Computed values

When an anti-NiAs-type NbN(11-20) slab (t_film = 9.0 Å) is calculated with PET-MAD-S 1.6 (machine-learned potential), the surface energy is 2.63 J/m².